According to PBEsol, rhombohedral BaNi4O8 (R-3m, No. 166) has a volume of 13.2 Å^3/atom.